Compound, Symmetry, Theory, Result
SrAs₂S₄, Cc, r²SCAN+rVV10 shifted to the HSE06 gap, refractive index in the long-wavelength limit 2.56; clamped-ion dielectric permittivity ε(∞) 6.57; index of refraction at 589 nm 2.81; optical anisotropy Δn in the long-wavelength limit 0.168; birefringence value (Δn) at λ = 589 nm 0.258; threshold energy for direct absorption of 1 per micrometer 2.69 eV
Sr₂AuSi, P2₁/m, r2SCAN, calculated band-gap energy (incl. SOC) 0.00 eV
Pb₃CuGe₅O₁₄, C2/c, r2SCAN, "m*h,b 5.9 m0; hole effective mass at 7° from the c axis 7.1 m0"
La₂PS, R-3m, r²SCAN+rVV10, Re(ε) at 633 nm 4.2; imaginary part of the dielectric function at 633 nm 0.70